Compound	Symmetry	Case	Functional	Remark	Result
unsupported (110) nanosheet comprising 7 cationic layers of m-HfO2 (P21/c)	-	no adsorbates	r2SCAN+rVV10	not checked against measurements	surface energy σ (mean of both faces) 2.09 J/m²; excess energy over the monoclinic bulk crystal (space group P21/c) 704.9 meV per cation; absolute vacuum-level difference between the two surfaces 0.06 eV
gaseous ReOBr⁻	-	doublet, anion of: bromooxorhenium	r2SCAN-D4//ωB97X-D3(BJ)	-	quartet–doublet electronic energy gap (E_Q − E_D) 0.31 eV
amorphous form of InGaZnO4	-	O atom (bonded to 2 In and 1 Ga; 2.97 Å from the defect) at interstitial H (charge -1; as H on metal; nearest metals Ga at 1.6 Å, Zn at 2.0 Å, Ga at 2.8 Å, In at 3.0 Å and Ga at 3.3 Å)	LAK on r2SCAN geometries	such values missed their lab check; a learned potential made the glass; usually not the lowest form at this charge; includes a lasting rearrangement of the glass	oxygen-17 quadrupolar coupling C_Q 5.46 MHz
P(NMe2)3 adsorbed on hydroxylated α-Al2O3(0001), with 15.3 bridging OH per nm²	-	non-dissociative adsorption, θ = 0.73 nm⁻²	r2SCAN+rVV10	-	minimum non-bonding separation of adsorbate P from surface H 2.44 Å; largest C-H bond length change, adsorbed minus free molecule -0.013 Å; largest P-N bond length change, adsorbed minus free molecule -0.012 Å
isolated Zn atom dissolved interstitially in an amorphous Si-rich SiN:H dielectric (H atomic fraction 13%)	-	charge state +2, E_F at midgap, averaged over the lowest-energy site of each cell	HSE06 on r2SCAN geometries	not checked against measurements; the glass is a bond-switching model; the glass settled further in some cells	solution energy relative to a free Zn atom 1.46 eV
aqueous cleavage of the Si-N bond of Si(SiH3)(NH2)2-NHSiH3 (a cluster model of silicon-rich nitride) by HF with H3O⁺	-	extra explicit H2O: 3, etchant: 1 mol/L, preassociated, mechanism: associative	ωB97M-V/SMD//B3LYP-D4	this method missed its lab check; probably overstates the barrier, as another protonated group would leave first; ωB97M-V's Si-N barriers are far below those from measured etch rates	gas-phase electronic contribution to the activation free energy at 25 °C 51.6 kJ mol⁻¹; implicit solvation contribution to the free energy barrier at 25 °C -12.5 kJ mol⁻¹; zero-point component ΔE_ZPE of the Gibbs activation energy at 25 °C -9.1 kJ mol⁻¹; thermal enthalpy contribution to the Gibbs free energy of activation at 25 °C -4.8 kJ mol⁻¹; entropic contribution (−TΔS‡) to the Gibbs free energy of activation at 25 °C 10.2 kJ mol⁻¹
the aqueous oxidation of the In-As bond of InCl2(H2O)-AsH2 (a cluster model of InAs) by Br2	-	3 further explicit waters, etchant at 1 mol/L, one-step oxidation	ωB97M-V/SMD//B3LYP-D4	this method missed its lab check; rough, as its top isn't a saddle; the metal has fewer neighbors than in many solids, so may react far more easily than its film; the metal may hold too few waters; ωB97M-V's barriers on metals are below measured ones	gas-phase electronic contribution to the activation free energy at 25 °C -118.2 kJ mol⁻¹; implicit solvation contribution to the free energy barrier at 25 °C 67.7 kJ mol⁻¹; zero-point component ΔE_ZPE of the Gibbs activation energy at 25 °C 7.9 kJ mol⁻¹; thermal enthalpy contribution to the Gibbs free energy of activation at 25 °C 0.3 kJ mol⁻¹; entropic contribution (−TΔS‡) to the Gibbs free energy of activation at 25 °C 58.1 kJ mol⁻¹
IrH(PF3)(g) dissociating to IrH(g) and PF3(g)	-	-	r2SCAN-D4//ωB97X-D3(BJ)	not checked against measurements; includes a large, rough spin-orbit shift	bond dissociation energy D_0 2.51 eV
metathesis reaction PtCl2(CO)2 + SiH2I2 → PtClI(CO)2 + SiH2ClI in the gas phase	-	-	transition-state theory with Eckart tunneling on PBE0-D3(BJ)//ωB97X-D3(BJ)	not checked against measurements	log10 of the high-pressure-limit rate constant (cm³ molecule⁻¹ s⁻¹) at 100 °C -24.6; log10 of the high-pressure-limit rate constant (cm³ molecule⁻¹ s⁻¹) at 200 °C -22.7; log10 of the high-pressure-limit rate constant (cm³ molecule⁻¹ s⁻¹) at 300 °C -21.4; log10 of the high-pressure-limit rate constant (cm³ molecule⁻¹ s⁻¹) at 400 °C -20.4
polar o-phase of ZrO2 (Pca2_1) with Ge substituting 6.25% of the cations and 3.12% of the O sites left vacant without charge compensation	-	fully relaxed Zr30Ge2O62 supercell, one special quasi-random structure	r²SCAN	not checked against measurements	cell parameter a 5.306 Å; lattice parameter b 5.063 Å; cell length c 5.126 Å
free pair of neutral yttrium and tin atoms	-	state: lowest found, ratio: interaction energy / unscreened nuclear repulsion energy	scalar-relativistic r2SCAN	not checked against measurements	Coulomb screening function at an internuclear distance of 0.3 Å 0.122; Coulomb screening function at an internuclear distance of 0.35 Å 0.0977; Coulomb screening function at an internuclear distance of 0.4 Å 0.0772; Coulomb screening function at an internuclear distance of 0.45 Å 0.0616; Coulomb screening function at an internuclear distance of 0.5 Å 0.0503; Coulomb screening function at an internuclear distance of 0.6 Å 0.0349
wurtzite ZnO	P63mc	Al on Zn's site, charge +1, no free-carrier scattering, 1e20 defects/cm³, averaged over directions	PBEsol (partly with r2SCAN force constants) + T-matrix and Boltzmann transport	the same calculation in r2SCAN missed its lab check on dopants that give free carriers; the defect's scattering is probably a little low	relative reduction in κ_ph (300 K) 16 %; increase in thermal resistivity at 300 K 4.2 m K/kW
aqueous cleavage of the Si-O bond of Si(C(CH3)3)(OH)2-OSiH3 (a cluster model of a low-k film or a silane's monolayer) by F⁻	-	3 additional explicit H₂O, etchant at 1 mol L⁻¹, associative reaction path	B3LYP-D4/C-PCM	this method missed its lab check	Gibbs free energy increase at 25 °C between the two points that define the ωB97M-V barrier 102.5 kJ mol⁻¹
GaN in the flat-layer P6_3/mmc-type hexagonal structure (planarity imposed), 8.33% of cation sites occupied by Gd	-	in-plane lattice fixed to that of wurtzite (0001) at -1% biaxial strain, one Ga44Gd4N48 special quasirandom structure	r²SCAN	not checked against measurements	total energy relative to the wurtzite-structure film 542.1 meV per formula unit
homogeneous gas reaction SiH2Cl2 + H → SiHCl2 + H2 (abstraction by H)	-	-	CCSD(T)//ωB97X-D3(BJ)	the same calculation in ωB97M-V missed its lab check on activation energies	ΔH‡ (298 K, doublet path, vs. separated reactants) 16.1 kJ mol⁻¹
AlCl adlayer on the Ru(0001) surface	-	slab area 1.02 × 10⁻¹⁴ cm² per cell	rev-vdW-DF2	not checked against measurements; lies above a mixture of thinner and denser layers in rev-vdW-DF2	average E_ads at 2.9 adsorbates/nm², negative for exothermic adsorption -3.15 eV; average E_ads at 3.9 adsorbates/nm², negative for exothermic adsorption -3.24 eV; average E_ads at 5.9 adsorbates/nm², negative for exothermic adsorption -3.30 eV
the gas-phase reaction Ge(OiPr)2 → Ge(OH)(OiPr) + propene	-	-	PBE0-D3(BJ)	not checked against measurements	single-step enthalpy barrier at 298 K 246.1 kJ mol⁻¹; S_TS − S_reactants at 298 K and 1 bar, single step 6 J/(mol K)
the gas-phase ion-pair formation e⁻ + SnCl3(NEt2) → SnCl3⁻ + NEt2⁺ (rearranged) + e⁻	-	-	B2GP-PLYP-D3(BJ)//ωB97X-D3(BJ)	not checked against measurements	thermochemical threshold E_th(0 K) 3.54 eV
otherwise H-passivated (110) surface of Si	-	band of the Ge-H stretch of GeH bonded to two Ge (one mode per cell) at the reacting site after the step GeH3* → GeH* + H2(g) (at two bonded surface atoms (Ge-GeH3 and Ge-H)), computational cell 1.3 nm² in area	rev-vdW-DF2	the product may have lower forms	average length of the stretching bonds 1.603 Å
zincblende SiGe	-	pair made of H at an interstitial site and Ga substituting for Si, an ordered alloy, charge 0, Cs symmetry, local vibrational mode: the highest of 4 found about its light atoms, mainly a stretch of Ge-H	RPBE at r2SCAN's lattice	rough, as the stretch pulls hard on its neighbours	harmonic frequency calculated in the 64-atom host supercell with one k-point 1927 1/cm
bare TiN(100)	-	tricarbonyl(trimethylenemethane)ruthenium adsorbed on a full inhibitor layer of pyridine (bound by pyridine → C5H4N* + ½ H2; 4.5 per nm²), 1.78 nm² cell, gas at 10 Pa	transition-state theory on r2SCAN+rVV10	not checked against measurements; its electronic state is in doubt; with estimated vibrations	log10 θ_eq of the intact molecule at 250 °C, neglecting reactions -10.4
hexagonal BN	-	pair made of H at an interstitial site and a B vacancy, at the measured lattice, charge -1, spin 1/2, about C2v symmetry, nucleus: B with 3 N at 1.41 to 1.48 Å, 1.41 Å from the atom with the most spin, mean of 2 alike	r2SCAN on HSE06 geometries	in a test radical the isotropic part was over 25% off the all-electron value	¹¹B isotropic HFCC 5.28 MHz; b(¹¹B) (A∥ = a + 2b) 5.19 MHz
clean (111) facet of Cu	-	bis(ethylcyclopentadienyl)ruthenium adsorbed on a full inhibitor layer of methanethiol (bound by MeSH → CH3S* + ½ H2; 6.1 per nm²), lateral cell area 1.48 nm², under 10 Pa of gas	transition-state theory on optB88-vdW//r2SCAN+rVV10	not checked against measurements; with estimated vibrations	log10 θ_eq of the intact molecule at 250 °C, neglecting reactions -5.8
amorphous ZrO2	-	reaction Zr-O + HCl → Zr-Cl + H-O of one molecule with one Zr-O bond, at one 2.18 Å bond picked as typical, with the attacked Zr bonded to 7 O, and the leaving O to 3 Zr at angles of 102° and 103° to the bond	PBE0-D3(BJ) on r2SCAN+rVV10 geometries	the same calculation in r2SCAN+rVV10 missed its lab check on reaction energies; a learned potential made the glass; other bonds change too; the search is unsure in glasses with a metal; the molecule splits at another bond first; the attacked bond doesn't fully break	E(product) − E(empty glass) − E(free molecule) 0.93 eV
gaseous GaMe2I	-	name: iododimethylgallium	ωB97M-V//ωB97X-D3(BJ)	-	ionization energy without geometry relaxation 9.09 eV
clean (110) facet of Mo	-	full inhibitor layer of methanesulfonic acid (bound by MeSO3H → CH3SO3* + ½ H2), 1.54 nm² supercell, coverage of 5.9 molecules/nm²	r2SCAN+rVV10	-	mean oxygen-molybdenum bond length to the surface 2.17 Å; mean sulfur-molybdenum bond length to the surface 3.03 Å; Bader charge of the largest adsorbed moiety of a molecule, averaged over the molecules -0.72 e; change in surface dipole moment per simulation cell from the uninhibited surface (positive when its positive end faces outward) 1.21 e Å
beta-Si3N4	P63/m	Ge on Si's site next to interstitial O, charge -1, spin 1/2, about C1 symmetry, nucleus: O with 1 Si at 1.76 Å, part of the defect and with the most spin	HSE	this charge is never the stable one	smallest-magnitude principal value of the ¹⁷O hyperfine tensor 75.8 MHz; ¹⁷O principal hyperfine coupling constant (middle by magnitude) 77.0 MHz; oxygen-17 hyperfine interaction tensor eigenvalue farthest from zero -282 MHz; core-polarization contribution to the ¹⁷O isotropic hyperfine coupling constant 103 MHz
SO2 adsorbed on bare Rh(111)	-	coverage 1.01 per nm², intact	vdW-DF2	the same calculation in r2SCAN+rVV10 missed its lab check	adsorption energy (negative if bound) -1.13 eV
atomic Cl adsorbed on 4H-SiC(0001), with one H on each top Si atom	-	coverage 1.02 per nm², reacted: HCl (with H from the surface, unbound)	ωB97M-V//r2SCAN+rVV10	not checked against measurements; other products may be lower	E_ads for reactive adsorption from the gas phase (negative if exothermic) -0.54 eV
BAs	F-43m, cubic	perfect 0° (screw) dislocation, b = 1/2⟨110⟩, line direction ⟨110⟩, lowest-energy core found, periodic dislocation dipole, core separation 17 Å	r²SCAN	not checked against measurements	Kb²/4π 0.751 eV/Å; excess volume per unit length of dislocation line 3.0 Å³/Å
gas-phase reaction WBr3 → WBr2 + Br	-	-	a collision-limit estimate on ωB97M(2)//PBE0-D3(BJ) with Lindemann falloff	not checked against measurements; a ground state's spin is unsure	log10 of an upper bound on the rate constant in s⁻¹ at 300 °C, in 100 Pa of N2 -19.7
a-InGaZnO (In:Ga:Zn = 1:1:2)	-	Zn atom (bonded to 4 O; 2.92 Å from the defect) at interstitial H (charge -1; as H on metal; nearest metals In at 1.8 Å, In at 1.9 Å, Zn at 2.2 Å, Zn at 2.9 Å and Zn at 3.2 Å)	HSE06 on r2SCAN geometries	such values missed their lab check; a learned potential made the glass; usually not the lowest form at this charge; includes a lasting rearrangement of the glass	nuclear quadrupole coupling constant C_Q of ⁶⁷Zn 23.1 MHz